First-principles data

Within r2SCAN+rVV10, the etch step (*Ge)(*Si)(*SiCl)GeCl + Cl(g) → (*Si)(*SiCl)GeCl2 + *Ge• (Cl• breaking the Ge-Ge back bond) on Si0.5Ge0.5(100)-(2×1), with one Cl on each dimer atom (at a site where one Ge atom starts bonded to Cl at 2.16, Si at 2.41, Si at 2.47, Ge at 2.44 Å, 1.22 nm² cell) (remark: its electronic state is in doubt; one random arrangement of the alloy; other bonds change too) is found to have a new Ge–Cl bond length in the product of 2.20 Å.
Within r2SCAN-D4//ωB97X-D3(BJ), the gas-phase silylation NbCp(CO)4 + SiH4 → Nb(SiH3)(CO)4 + CpH (remark: not checked against measurements; an atom bridges the metal and another atom in the product) is found to have a molar reaction enthalpy ΔrH at T = 298 K of 250.1 kJ mol⁻¹.
Within r2SCAN+rVV10, anatase TiO2 with 4 V for Ti and 1 Ti vacancy in 12 formula units (lowest arrangement found, stress-free, space group P1, the ideal anatase cell's axes a ≤ b) (remark: not checked against measurements; the cell is polar, so this may be a frozen ferroelectric's response; includes local shifts around the defects) is found to have an ionic polarization calculated from formal charges of 15.4 μC/cm².
NaCl-type GaN with 4.17% Sr and 4.17% Ti substitution on the cation sublattice (cell and ions relaxed to zero stress, single Ga44Sr2Ti2N48 SQS cell) was studied in LDA (remark: not checked against measurements), where its unit-cell edge length a equals 4.236 Å.
Within TASK on r2SCAN geometries, Ge (Fd-3m) with Be on 3.12% of the Ge sites (1.4×10²¹ cm⁻³) (periodic array of neutral dopants, at the undoped r2SCAN lattice, no spin-orbit coupling, conduction band edge taken at L) (remark: the same calculation in HSE06 missed its lab check; the band edge that is followed isn't the host's outermost in this method) is found to have a calculated band gap change of the undoped host at the same hole concentration in a jellium background of 0.033 eV.
Within HSE06-D3(BJ)//r2SCAN+rVV10, the reaction Zn-O-H* + InMe3 → Zn-O-InMe2* + CH4 (next cycle's ligand exchange; following O-H* + ZnMe2 → O-ZnMe* + CH4 and then O-ZnMe* + H2O → O-Zn(OH)* + CH4; the grafted Zn is bonded to one O and one OH of the surface) on hydroxylated α-cristobalite SiO2(101) (single silanols, 4.9 OH/nm²) (simulation cell of area 1.63 nm²) (remark: not checked against measurements) is found to have an adsorption energy prior to reaction (negative values indicate binding) of -1.09 eV.
parallel CdI2-type ZnCl2-on-PtS2 bilayer, AbC AbC stacked (site order bottom to top, uppercase = anion, coherently strained layers) was studied in LDA (remark: not checked against measurements), where its spacing of the atomic planes bounding the van der Waals gap equals 2.891 Å, its electrostatic potential jump from the vacuum below to the vacuum above equals 259.0 mV, its in-plane rigid-layer mode frequency equals 19.2 cm⁻¹ and its rigid-layer breathing mode frequency equals 31.0 cm⁻¹.
a single Ti adatom on Pt(111) under 3% of biaxial tension was studied in PBEsol, where its energy change on exchange with a surface atom equals -0.342 eV.
Within r2SCAN, the 15 O atoms (those within 4 Å of the defect) at an O vacancy holding two H (charge 0; as two H on metals; the missing O was bonded to 3 In and 1 Zn; nearest metals In at 2.0 Å, In at 2.1 Å, In at 2.4 Å, Zn at 2.7 Å and In at 3.3 Å) in amorphous ternary oxide containing indium and zinc in a mole ratio of 2 to 1 (remark: not checked against measurements; a learned potential made the glass) is found to have a mean O 1s binding energy shift in the initial-state approximation, relative to the same atoms without the defect of -0.07 eV.
Within ωB97M-V/SMD//B3LYP-D4, the aqueous reaction with reactants HCl and Cd(OH)(SeH)(H2O)2 and products CdCl(OH)(H2O)2 and SeH2 (in pure water, 1 M undissociated molecules, continuum solvation only) (remark: checked against only a few measurements) is found to have a reaction free energy at 25 °C of -28.9 kJ mol⁻¹ and a reaction electronic energy of -26.3 kJ mol⁻¹.
An In atom (bonded to 5 O; 3.45 Å from the defect) at an O vacancy (charge 0; the missing O was bonded to 3 Ga; nearest metals Ga at 1.4 Å, Ga at 1.9 Å, Ga at 2.3 Å, In at 3.4 Å and Ga at 3.7 Å) in amorphous ternary oxide containing indium and gallium in a mole ratio of 1 to 1 was studied in r2SCAN (remark: not checked against measurements; a learned potential made the glass; with the core hole its sign may differ), where its initial-state In 1s core-level binding energy shift relative to the In average in the defect-free film equals 0.36 eV and its initial-state chemical shift of the In 1s XPS binding energy from the same atom's defect-free value equals -0.06 eV.
Within r2SCAN with HSE06 band edges, nitrogen in an interstitial position in hafnon (HfSiO4) (optimal growth conditions for doping, N at -1.03 eV on a chemical-potential scale where the pure element is 0) (remark: a lower state may be missing; an unsure finite-size correction; not checked against measurements) is found to have a formation energy at the VBM for charge state +5 of -0.06 eV and a formation energy at the VBM for charge state +4 of -0.02 eV.
Within PBEsol ΔSCF on r2SCAN+rVV10 geometries, an F atom (bonded to 2 W of the surface; one of 2 alike) of the adsorbed product of the step WF5* → WF4* + F* (earlier: WF6 dissociates at its bond to F) on clean W(110) (coverage 0.88 × 10¹⁴ cm⁻²) (remark: not checked against measurements; the product may have lower forms) is found to have a F 1s binding energy shift relative to F bonded to W in gas-phase WF6 (work function of the adsorbate-free surface added) of -3.85 eV.
An O atom (in O2Ru; bonded to Ru, and to Si of the surface) of reacted RuO4 (split into ClO2Ru (with Cl from the slab, on Si) and 2 × O (on Si)) on Cl/Si(111) (1 ML, one Cl on each top Si) (coverage 0.87 × 10¹⁴ cm⁻²) was studied in PBEsol ΔSCF on r2SCAN+rVV10 geometries (remark: not checked against measurements; other products may be lower; less sure, as electrons probably drifted into a level that the hole pulls down), where its O 1s core-level shift (CLS) from the line of O bound to Ru in gas-phase RuO4 equals -2.79 eV.
An O atom (bonded to 2 In and 1 Ga; 2.36 Å from the defect) at an O vacancy (charge +2; the missing O was bonded to 2 In and 1 Ga; nearest metals Ga at 2.0 Å, In at 2.1 Å, In at 2.5 Å, In at 3.0 Å and In at 3.2 Å) in amorphous ternary oxide containing indium and gallium in a mole ratio of 1 to 2 was studied in LAK on r2SCAN geometries (remark: such values missed their lab check; a learned potential made the glass), where its ¹⁷O quadrupole coupling C_Q (eQV_zz/h) equals 5.42 MHz.
Within HSE06, a pair made of a substitutional lithium impurity at the zinc site and fluorine in an interstitial position in InGaZnO4 [P2/m] (S = 3/2 center in charge state +1, symmetry close to C1, host with ordered rows of Ga and Zn) is found to have a total spin population on the F atoms of 0.05 electrons, a total spin population on the Ga atoms of -0.05 electrons, a total spin population on the In atoms of -0.01 electrons, a total spin population on the Li atoms of 0.00 electrons, a total spin population on the O atoms of 2.98 electrons and a total spin population on the Zn atoms of 0.04 electrons.
C2H4 adsorbed on Rh(100) was studied in detailed balance with unit sticking on r2SCAN+rVV10//rev-vdW-DF2 (remark: the same calculation in rev-vdW-DF2 missed its lab check on binding energies), where its log10 k_des (s⁻¹) at 200 °C equals -1.2, its log10 k_des (s⁻¹) at 300 °C equals 1.8 and its log10 k_des (s⁻¹) at 400 °C equals 3.9.
Within PBE0-D3(BJ)//ωB97X-D3(BJ), the gas-phase ion-pair formation e⁻ + CrCp(CO)2(NO) → CrCp(CO)(NO)⁻ + CO⁺ + e⁻ (remark: not checked against measurements; the double hybrid and the other functionals disagree) is found to have a 0 K thermochemical threshold energy of 14.34 eV.
the aqueous reaction with reactants HF and Si(NH2)(SiH3)2(NHSiH3) and products SiH3(NH2) and SiF(NH2)(SiH3)2 (in pure water, 1 M undissociated molecules, continuum solvation only) was studied in PBE0-D3(BJ)/SMD//B3LYP-D4 (remark: checked against only a few measurements; the continuum hydrates HF too weakly), where its reaction free energy at 25 °C equals -68.1 kJ mol⁻¹.
Within HSE06 on r2SCAN geometries, one Ti atom inserted into a silicon-rich a-SiN:H network containing 13% hydrogen (EF = E_CBM − Eg/2) (remark: not checked against measurements; the glass is a bond-switching model; no lower charge was tried) is found to have a q of the most stable charge state of 0.00 e.
Within ωB97X-D3(BJ), the exit-channel complex of the protolysis SiF(NH2)3(g) + NH3(g) → Si(NH2)4(g) + HF(g) (calculated as a singlet) is found to have a H–F distance (bond formed in the reaction) of 0.98 Å and a MBO of the H–F bond that forms in the reaction of 0.83.
Within r2SCAN, In2O3 (Ia-3) with As on 3.12% of the In sites (9.5×10²⁰ cm⁻³) (periodic array of neutral dopants, site beside 6 O, at the undoped r2SCAN lattice, site symmetry 1, no spin-orbit coupling) (remark: not checked against measurements; another form is close in energy, and other methods may prefer it) is found to have a change in VBM energy due to doping, with the host atom cores as reference of -0.004 eV, a spectral weight retained by the valence band edge of 92 % and an As-projected weight of the valence-band edge of 0.1 %.
Zn2SnO4 (P4122) with Mo on 12.5% of the Sn sites (1.5×10²¹ cm⁻³) (periodic array of neutral dopants, at the undoped r2SCAN lattice, no spin-orbit coupling) was studied in LAK on r2SCAN geometries (remark: not checked against measurements; other states lie between the host-like edges), where its calculated ΔEg on doping (host-like band edges) equals 0.162 eV.
Within r2SCAN, bismuth diffusion via vacancies in Cu [Fm-3m] (occupying the Cu lattice site, associated with a missing Cu atom) (remark: this method missed its lab check on differences between solutes) is found to have an activation energy of diffusion with equilibrium vacancies of 1.45 eV and an Ea for diffusion at constant cv of 0.29 eV.